Simulation summary

Crystal & System & Theory & Remark & Result \\
\hline
the aqueous oxidation of the Cd-S bond of Cd(OH)(H2O)2-SH (a cluster model of CdS) by H2O2 & 3 further explicit waters, etchant at 1 mol/L, multistep oxidation & PBE0-D3(BJ)/SMD//B3LYP-D4 & this method missed its lab check; the change with temperature is unreliable; the metal has fewer neighbors than in many solids, so may react far more easily than its film; the metal may hold too few waters; ωB97M-V's barriers on metals are below measured ones & log₁₀(k$_{TST}$/s⁻¹) per bond (80 °C, [etchant] = 1 M) -4.5 \\
cluster of 3 ruthenium atoms on the (100) face of silicon (2×1 reconstruction), with one OH and one H coadsorbed on every dimer and all OH lined up on one side of the row & lowest-energy configuration found, surface reaction allowed & r2SCAN+rVV10 & this method missed its lab check; may include a change of the surface itself; an atom lies within the surface; the lowest form lies wholly beneath the top layer; it reacts with the surface, and a lower structure may well be missing & energy per atom to break the cluster up completely into isolated adatoms on the surface 0.34 eV; excess energy per atom relative to the bulk metal 0.57 eV; E$_{b}$/n relative to isolated gas-phase atoms (positive = bound) 6.10 eV \\